DFT results

* GeSiO4 (space group C2221), (110) surface, 10.0 Å film: DFT-PBEsol CBM depth below vacuum 4.32 eV
* ordered Zr0.75Hf0.25Se2, 2D slab: DFT (LDA) (remark: doubtful) CBM depth below vacuum 5.06 eV
* orthorhombic Ta2O5 (space group Cmmm), (010) facet, 13.1 Å film: vdW-DF2 CBM depth below vacuum 4.75 eV [measured: Ta2O5 (phase not stated): electron affinity 3.3 eV]
* monoclinic ZnGeN2 (space group P21/c), (010) facet, 12.7 Å film: DFT (LDA) CBM depth below vacuum 4.56 eV
* trigonal In2AlP2As (space group P3m1), (11-20) facet, 10.4 Å film: PW91 CBM depth below vacuum 4.07 eV
* Al2GeSiO7 (space group Cm), (010) surface, 11.8 Å film: DFT-r2SCAN CBM depth below vacuum 3.71 eV
* monoclinic Te2Se (space group C2), (100) facet, 14.4 Å film: PBE+D3 CBM depth below vacuum 4.11 eV
* rhombohedral ScSbSeTe2 (space group R3m), 2D slab, 1 layer: r2SCAN+rVV10 (remark: doubtful) CBM depth below vacuum 3.27 eV
* Sb3GaSe3STe2, 2D slab: BLYP (remark: doubtful) CBM depth below vacuum 4.32 eV
* Fe2PAsSe6 (space group Cm), sheet, 1 layer: optB88-vdW (remark: doubtful) CBM depth below vacuum 5.17 eV
* rhombohedral PbSnSe2 (space group R-3m), (11-20) facet, 4.3 Å film: DFT-PBE CBM depth below vacuum 3.39 eV
* trigonal ordered Mg0.5Zn0.5Te (space group P3m1), (11-20) facet, 8.8 Å film: DFT-PBE CBM depth below vacuum 3.27 eV
* t-HfO2, (100) facet, 7.1 Å film: DFT-PBE CBM depth below vacuum 1.99 eV [measured: HfO2 (phase not stated): electron affinity 2.7 eV]
* PbCd4S5 (space group C2/m), (010) surface, 7.8 Å film: DFT-PBEsol CBM depth below vacuum 4.21 eV
* diaspore-type HGaO2, (010) facet, 7.4 Å film: DFT-PBEsol CBM depth below vacuum 4.13 eV
* hexagonal ordered GaTe0.5Se0.5 (space group P63mc), 2D slab, 4 layers: PBE+D3 (remark: doubtful) CBM depth below vacuum 3.84 eV
* ordered W0.5Mo0.5Se0.75S0.25Te, 2D slab: DFT-PBEsol (remark: doubtful) CBM depth below vacuum 4.32 eV
* orthorhombic YbH2 (space group Pnma), (100) facet, 11.3 Å film: r2SCAN+rVV10 (remark: 4f levels left out) CBM depth below vacuum 2.26 eV
* α-La2S3, (010) facet, 6.1 Å film: revPBE+D3 CBM depth below vacuum 2.94 eV
* CuPt-ordered Ga2PAs (space group R3m), (11-20) surface, 6.0 Å film: DFT (LDA) CBM depth below vacuum 4.98 eV
* tetragonal MgSb2O6 (space group P42/mnm), (100) facet, 4.7 Å film: DFT-PBE CBM depth below vacuum 6.35 eV
* Sb2Se2Te, 2D slab, under -1.6% of biaxial strain in its plane: DFT (LDA) (remark: doubtful) CBM depth below vacuum 4.66 eV
* trigonal ordered Sc0.5In0.5N (space group P3m1), (11-20) facet, 3.5 Å film: HSEsol CBM depth below vacuum 2.67 eV
* ordered In0.5Ga0.5Se, 2D slab: vdW-DF-C09 (remark: doubtful) CBM depth below vacuum 4.39 eV